Calculated properties

## Mg3RbCs2F9 in R-3m, No. 166
r2SCAN+rVV10 results
net magnetization: 0.00 μB per atom

## OsAsSe in P21/c, No. 14
r2SCAN+rVV10 results
net magnetization: 0.00 μB per atom

## Ta4KC3N2 in R-3m, No. 166
r²SCAN results
net magnetization: 0.00 μB per atom

## Mo2MgLiN4 in P-3m1, No. 164
r²SCAN results
net magnetization: 0.00 μB per atom

## Y2Lu2C3 in C2, No. 5
r2SCAN+rVV10 results
net magnetization: 0.00 μB per atom

## Al4HfC4 in P-3m1, No. 164
r2SCANh results
net magnetization: 0.00 μB per atom

## Sn4Pt3PdS4 in Pca21, No. 29
r2SCAN+rVV10 results
net magnetization: 0.00 μB per atom

## Ti8O15 in C2/m, No. 12
r²SCAN results
remark: the magnetic order is undecided
net magnetization: 0.02 μB per atom

## Si2O7B2 in P321, No. 150
r²SCAN results
net magnetization: 0.00 μB per atom

## boron oxide in Pbcn, No. 60
PBE0 results
net magnetization: 0.00 μB per atom

## Hf15NbGe16 in Cm
LDA results
net magnetization: 0.00 μB per atom

## Mo2PbSrO8 in I-4, No. 82
r2SCAN+rVV10 results
net magnetization: 0.00 μB per atom

## Pb6Ba3Te2Se7 in P-31m, No. 162
r2SCAN+rVV10 results
net magnetization: 0.00 μB per atom

## CdPrPSe in P3m1, No. 156
r2SCAN+rVV10 results
remark: 4f moments left out
net magnetization: 0.00 μB per atom

## Rh4Fe3Li in Im-3m, No. 229
r²SCAN results
net magnetization: 1.68 μB per atom

## lutetium carbodiimide in C2/m, No. 12
r²SCAN results
net magnetization: 0.00 μB per atom

## ThSiS4 in I-42d, No. 122
PBEsol results
net magnetization: 0.00 μB per atom

## V3Pb3SrTlO12 in P-1, No. 2
r²SCAN results
net magnetization: 0.00 μB per atom

## Pb2YSbO6 in P2/c
r²SCAN results
net magnetization: 0.00 μB per atom

## Pt2NiNb in I4/mmm, No. 139
r2SCAN+rVV10 results
net magnetization: 0.00 μB per atom

## mercuric sulfate in Pmn21, No. 31
HSE06 results
net magnetization: 0.00 μB per atom

## iron oxyfluoride in P2/m, No. 10
r2SCAN+U results
net magnetization: 0.00 μB per atom

## Sn7Fe9 in R-3m, No. 166
r²SCAN results
net magnetization: 1.39 μB per atom

## BiBa2O in I4/mcm, No. 140
r2SCAN+rVV10 results
net magnetization: 0.00 μB per atom

## Y5Cu2O6H2Se2S2 in R-3m, No. 166
r2SCAN+D4 results
net magnetization: 0.00 μB per atom

## MgZnO2 in Pbam
r²SCAN results
net magnetization: 0.00 μB per atom

## Ta4TiSc3C8 in R-3m, No. 166
r²SCAN results
net magnetization: 0.00 μB per atom

## BiPbKTeO6 in R3, No. 146
r²SCAN results
net magnetization: 0.00 μB per atom

## RaRhAl4 in Cmcm
r²SCAN results
net magnetization: 0.00 μB per atom

## Na3CO3F in R-3c, No. 167
r2SCAN+rVV10 results
net magnetization: 0.00 μB per atom

## LuCaSi2 in Pmma, No. 51
r²SCAN results
net magnetization: 0.00 μB per atom

## CoNi3Te8 in P-3m1, No. 164
r2SCAN+rVV10 results
net magnetization: 0.00 μB per atom